orthorhombic RuCuAl2 (space group Cmme, No. 67)
functional: r²SCAN
Re(ε) at 633 nm: 9.1
imaginary part of the relative permittivity at 633 nm: 14

orthorhombic LuCoSn (space group Pnma, No. 62)
functional: r²SCAN
ρλ along the worst axis: 39.6 ×10⁻¹⁶ Ω m²

AgCo2F12 (space group P-1)
functional: r²SCAN+U+rVV10
avg. Bader charge (Ag): 1.79 e
avg. Bader charge (Co): 2.13 e
avg. Bader charge (F): -0.50 e

tetragonal SrAu2InGa (space group I-4m2, No. 119)
functional: r²SCAN
In quadrupolar coupling constant CQ (absolute value): 104 MHz
highest In NQR frequency: 17.4 MHz
Vzz(Ga): -2.26 ×10²¹ V/m²
asymmetry parameter η of the Ga EFG tensor: 0.00
Ga quadrupolar coupling constant CQ (absolute value): 9.35 MHz
highest Ga NQR frequency: 4.68 MHz

tetragonal ScZr2Al2 (space group P4/mbm, No. 127)
functional: r²SCAN
Curie–Weiss temperature: 20 K

tetragonal Zr3Pt2 (space group P4/mbm, No. 127)
functional: r²SCAN
imaginary part of the interband dielectric function at 0.5 eV: 86
imaginary part of the interband dielectric function at 0.75 eV: 61
imaginary part of the interband dielectric function at 1 eV: 51
imaginary part of the interband dielectric function at 1.25 eV: 42
imaginary part of the interband dielectric function at 1.5 eV: 34
imaginary part of the interband dielectric function at 2 eV: 22

tetragonal Ta4Nb4Pd (space group I4/mmm, No. 139)
functional: r²SCAN
electronic DOS at the Fermi energy: 0.75 per eV per atom

trigonal SrCaCu2As2 (space group P-3m1, No. 164)
functional: r²SCAN
conduction-band density-of-states effective mass: 2.8 mₑ
effective conduction band density of states (300 K): 1.2e+20 cm^-3
energy difference between the first and second conduction bands: 0.17 eV
hole eff. mass: 0.20 mₑ
effective hole mass for density of states calculations: 0.40 mₑ
effective density of states in the valence band at 300 K: 6.2e+18 cm^-3

tetragonal ordered Zr0.5Ti2.5Co2 (space group P4/mmm, No. 123)
functional: r²SCAN
avg. Bader charge (Zr): -0.09 e
avg. Bader charge (Ti): 1.12 e
avg. Bader charge (Co): -1.37 e

tetragonal MnNi9Sn2 (space group P4/mmm, No. 123)
functional: r²SCAN
d ln M/d ln V: 1.00
bulk modulus B: 182 GPa

monoclinic La3Mg7Cu4 (space group C2/m, No. 12)
functional: r²SCAN
elastic stiffness constant C46: 2.5 GPa

tetragonal Y2CrPt3Si4 (space group P-4m2, No. 115)
functional: r²SCAN
magnetization M: 0.00 μ_B/atom